Within r2SCAN meta-GGA, AuPt3 in No. 166 is found to have a charge-current spin polarization P_j (majority spin positive) of 0.00 %, an ω_p,min over all directions of 5.49 eV, a maximum plasma frequency over all directions of 7.38 eV, a product of bulk resistivity and electron mean free path of 5.9 10⁻¹⁶ Ω m², a best-axis resistivity scaling figure of merit ρ_0 × λ of 4.9 10⁻¹⁶ Ω m² and a highest ρλ among the transport axes of 9.9 10⁻¹⁶ Ω m².

SnAsSe3 in No. 160 was studied in r2SCAN+rVV10, where its charge-current spin polarization P_j (majority spin positive) equals 0.00 %, its rms group velocity of electrons at the Fermi energy equals 4.27 10⁵ m/s, its ω_p,min over all directions equals 2.72 eV, its product of bulk resistivity and electron mean free path equals 22.9 10⁻¹⁶ Ω m², its best-axis resistivity scaling figure of merit ρ_0 × λ equals 20.8 10⁻¹⁶ Ω m² and its highest ρλ among the transport axes equals 28.6 10⁻¹⁶ Ω m².

Au3Hf in No. 59 was studied in r2SCAN meta-GGA, where its charge-current spin polarization P_j (majority spin positive) equals 0.00 %, its ω_p,min over all directions equals 3.70 eV, its maximum plasma frequency over all directions equals 5.72 eV, its product of bulk resistivity and electron mean free path equals 14.4 10⁻¹⁶ Ω m², its best-axis resistivity scaling figure of merit ρ_0 × λ equals 9.8 10⁻¹⁶ Ω m² and its highest ρλ among the transport axes equals 22.2 10⁻¹⁶ Ω m².

In2BiS4 in No. 74 was studied in r2SCAN+rVV10, where its charge-current spin polarization P_j (majority spin positive) equals 0.00 %, its rms group velocity of electrons at the Fermi energy equals 6.30 10⁵ m/s, its ω_p,min over all directions equals 2.74 eV, its product of bulk resistivity and electron mean free path equals 31.0 10⁻¹⁶ Ω m², its best-axis resistivity scaling figure of merit ρ_0 × λ equals 24.6 10⁻¹⁶ Ω m² and its highest ρλ among the transport axes equals 40.6 10⁻¹⁶ Ω m².

Within r2SCAN meta-GGA, HfZrC2 in P4/mmm is found to have a charge-current spin polarization P_j (majority spin positive) of 0.00 %, an ω_p,min over all directions of 3.15 eV, a maximum plasma frequency over all directions of 3.32 eV, a product of bulk resistivity and electron mean free path of 32.4 10⁻¹⁶ Ω m², a best-axis resistivity scaling figure of merit ρ_0 × λ of 29.1 10⁻¹⁶ Ω m² and a highest ρλ among the transport axes of 34.3 10⁻¹⁶ Ω m².

Within r2SCAN meta-GGA, ZnTi4N3 in P63/mmc is found to have a charge-current spin polarization P_j (majority spin positive) of 0.00 %, an ω_p,min over all directions of 2.73 eV, a maximum plasma frequency over all directions of 3.34 eV, a product of bulk resistivity and electron mean free path of 14.8 10⁻¹⁶ Ω m², a best-axis resistivity scaling figure of merit ρ_0 × λ of 13.0 10⁻¹⁶ Ω m² and a highest ρλ among the transport axes of 20.9 10⁻¹⁶ Ω m².

TaSi2 in No. 139 was studied in r2SCAN meta-GGA, where its charge-current spin polarization P_j (majority spin positive) equals 0.00 %, its ω_p,min over all directions equals 5.10 eV, its maximum plasma frequency over all directions equals 6.24 eV, its product of bulk resistivity and electron mean free path equals 12.8 10⁻¹⁶ Ω m², its best-axis resistivity scaling figure of merit ρ_0 × λ equals 11.7 10⁻¹⁶ Ω m² and its highest ρλ among the transport axes equals 15.6 10⁻¹⁶ Ω m².

Within r2SCAN+rVV10, TaSnS2 in No. 194 is found to have a charge-current spin polarization P_j (majority spin positive) of 0.00 %, an rms group velocity of electrons at the Fermi energy of 8.45 10⁵ m/s, an ω_p,min over all directions of 2.51 eV, a product of bulk resistivity and electron mean free path of 25.8 10⁻¹⁶ Ω m², a best-axis resistivity scaling figure of merit ρ_0 × λ of 19.8 10⁻¹⁶ Ω m² and a highest ρλ among the transport axes of 65.9 10⁻¹⁶ Ω m².

Al4YCa in No. 216 was studied in r2SCAN meta-GGA, where its charge-current spin polarization P_j (majority spin positive) equals 0.00 %, its ω_p,min over all directions equals 4.33 eV, its maximum plasma frequency over all directions equals 4.33 eV, its product of bulk resistivity and electron mean free path equals 15.6 10⁻¹⁶ Ω m², its best-axis resistivity scaling figure of merit ρ_0 × λ equals 15.6 10⁻¹⁶ Ω m² and its highest ρλ among the transport axes equals 15.6 10⁻¹⁶ Ω m².

Cu3Sc2 in No. 139 was studied in r2SCAN meta-GGA, where its charge-current spin polarization P_j (majority spin positive) equals 0.00 %, its ω_p,min over all directions equals 4.11 eV, its maximum plasma frequency over all directions equals 4.76 eV, its product of bulk resistivity and electron mean free path equals 11.8 10⁻¹⁶ Ω m², its best-axis resistivity scaling figure of merit ρ_0 × λ equals 11.0 10⁻¹⁶ Ω m² and its highest ρλ among the transport axes equals 13.8 10⁻¹⁶ Ω m².

Pt2Sr3 in No. 148 was studied in r2SCAN+rVV10, where its charge-current spin polarization P_j (majority spin positive) equals 0.00 %, its rms group velocity of electrons at the Fermi energy equals 3.57 10⁵ m/s, its ω_p,min over all directions equals 1.91 eV, its product of bulk resistivity and electron mean free path equals 41.6 10⁻¹⁶ Ω m², its best-axis resistivity scaling figure of merit ρ_0 × λ equals 32.8 10⁻¹⁶ Ω m² and its highest ρλ among the transport axes equals 48.1 10⁻¹⁶ Ω m².

Y4As3 in No. 166 was studied in r2SCAN meta-GGA, where its charge-current spin polarization P_j (majority spin positive) equals 0.00 %, its ω_p,min over all directions equals 1.06 eV, its maximum plasma frequency over all directions equals 2.61 eV, its product of bulk resistivity and electron mean free path equals 39.4 10⁻¹⁶ Ω m², its best-axis resistivity scaling figure of merit ρ_0 × λ equals 28.7 10⁻¹⁶ Ω m² and its highest ρλ among the transport axes equals 154.5 10⁻¹⁶ Ω m².

BiIn2Te3 in Immm was studied in r2SCAN+rVV10, where its charge-current spin polarization P_j (majority spin positive) equals 0.00 %, its rms group velocity of electrons at the Fermi energy equals 6.74 10⁵ m/s, its ω_p,min over all directions equals 3.81 eV, its product of bulk resistivity and electron mean free path equals 20.5 10⁻¹⁶ Ω m², its best-axis resistivity scaling figure of merit ρ_0 × λ equals 16.8 10⁻¹⁶ Ω m² and its highest ρλ among the transport axes equals 23.5 10⁻¹⁶ Ω m².

Within r2SCAN meta-GGA, MoZrN in No. 129 is found to have a charge-current spin polarization P_j (majority spin positive) of 0.00 %, an ω_p,min over all directions of 4.69 eV, a maximum plasma frequency over all directions of 5.14 eV, a product of bulk resistivity and electron mean free path of 12.5 10⁻¹⁶ Ω m², a best-axis resistivity scaling figure of merit ρ_0 × λ of 12.2 10⁻¹⁶ Ω m² and a highest ρλ among the transport axes of 13.2 10⁻¹⁶ Ω m².

ZnNi3Mg2 in No. 194 was studied in r2SCAN meta-GGA, where its charge-current spin polarization P_j (majority spin positive) equals 0.00 %, its ω_p,min over all directions equals 3.66 eV, its maximum plasma frequency over all directions equals 5.06 eV, its product of bulk resistivity and electron mean free path equals 10.7 10⁻¹⁶ Ω m², its best-axis resistivity scaling figure of merit ρ_0 × λ equals 7.6 10⁻¹⁶ Ω m² and its highest ρλ among the transport axes equals 13.4 10⁻¹⁶ Ω m².

B19 CdMg was studied in r2SCAN+rVV10, where its charge-current spin polarization P_j (majority spin positive) equals 0.00 %, its rms group velocity of electrons at the Fermi energy equals 11.57 10⁵ m/s, its ω_p,min over all directions equals 6.08 eV, its product of bulk resistivity and electron mean free path equals 13.4 10⁻¹⁶ Ω m², its best-axis resistivity scaling figure of merit ρ_0 × λ equals 11.6 10⁻¹⁶ Ω m² and its highest ρλ among the transport axes equals 15.6 10⁻¹⁶ Ω m².

Within r2SCAN meta-GGA, Ta3HfC2 in No. 164 is found to have a charge-current spin polarization P_j (majority spin positive) of 0.00 %, an ω_p,min over all directions of 2.83 eV, a maximum plasma frequency over all directions of 3.38 eV, a product of bulk resistivity and electron mean free path of 22.3 10⁻¹⁶ Ω m², a best-axis resistivity scaling figure of merit ρ_0 × λ of 17.9 10⁻¹⁶ Ω m² and a highest ρλ among the transport axes of 25.4 10⁻¹⁶ Ω m².

Au2Pd3H in No. 44 was studied in r2SCAN meta-GGA, where its charge-current spin polarization P_j (majority spin positive) equals 0.00 %, its ω_p,min over all directions equals 5.16 eV, its maximum plasma frequency over all directions equals 6.24 eV, its product of bulk resistivity and electron mean free path equals 12.4 10⁻¹⁶ Ω m², its best-axis resistivity scaling figure of merit ρ_0 × λ equals 9.8 10⁻¹⁶ Ω m² and its highest ρλ among the transport axes equals 14.6 10⁻¹⁶ Ω m².

Within r2SCAN+rVV10, SbTe2 in No. 164 is found to have a charge-current spin polarization P_j (majority spin positive) of 0.00 %, an rms group velocity of electrons at the Fermi energy of 6.37 10⁵ m/s, an ω_p,min over all directions of 4.87 eV, a product of bulk resistivity and electron mean free path of 14.7 10⁻¹⁶ Ω m², a best-axis resistivity scaling figure of merit ρ_0 × λ of 13.4 10⁻¹⁶ Ω m² and a highest ρλ among the transport axes of 15.4 10⁻¹⁶ Ω m².

CaAg4Al8 in I4/mmm was studied in r2SCAN meta-GGA, where its charge-current spin polarization P_j (majority spin positive) equals 0.00 %, its ω_p,min over all directions equals 4.56 eV, its maximum plasma frequency over all directions equals 4.67 eV, its product of bulk resistivity and electron mean free path equals 19.4 10⁻¹⁶ Ω m², its best-axis resistivity scaling figure of merit ρ_0 × λ equals 18.7 10⁻¹⁶ Ω m² and its highest ρλ among the transport axes equals 19.8 10⁻¹⁶ Ω m².

Li4Nb3TeO12 in P1 was studied in r2SCAN meta-GGA, where its charge-current spin polarization P_j (majority spin positive) equals 0.00 %, its ω_p,min over all directions equals 1.56 eV, its maximum plasma frequency over all directions equals 1.83 eV, its product of bulk resistivity and electron mean free path equals 50.0 10⁻¹⁶ Ω m², its best-axis resistivity scaling figure of merit ρ_0 × λ equals 46.7 10⁻¹⁶ Ω m² and its highest ρλ among the transport axes equals 53.7 10⁻¹⁶ Ω m².

Within r2SCAN meta-GGA, AuMgCa in No. 62 is found to have a charge-current spin polarization P_j (majority spin positive) of 0.00 %, an ω_p,min over all directions of 4.12 eV, a maximum plasma frequency over all directions of 4.77 eV, a product of bulk resistivity and electron mean free path of 16.5 10⁻¹⁶ Ω m², a best-axis resistivity scaling figure of merit ρ_0 × λ of 13.7 10⁻¹⁶ Ω m² and a highest ρλ among the transport axes of 20.9 10⁻¹⁶ Ω m².

Pt4CaNa in No. 216 was studied in r2SCAN meta-GGA, where its charge-current spin polarization P_j (majority spin positive) equals 0.00 %, its ω_p,min over all directions equals 4.41 eV, its maximum plasma frequency over all directions equals 4.41 eV, its product of bulk resistivity and electron mean free path equals 17.5 10⁻¹⁶ Ω m², its best-axis resistivity scaling figure of merit ρ_0 × λ equals 17.5 10⁻¹⁶ Ω m² and its highest ρλ among the transport axes equals 17.5 10⁻¹⁶ Ω m².

Zr3GeSi in No. 65 was studied in r2SCAN+rVV10, where its charge-current spin polarization P_j (majority spin positive) equals 0.00 %, its rms group velocity of electrons at the Fermi energy equals 3.31 10⁵ m/s, its ω_p,min over all directions equals 3.24 eV, its product of bulk resistivity and electron mean free path equals 14.5 10⁻¹⁶ Ω m², its best-axis resistivity scaling figure of merit ρ_0 × λ equals 12.1 10⁻¹⁶ Ω m² and its highest ρλ among the transport axes equals 16.5 10⁻¹⁶ Ω m².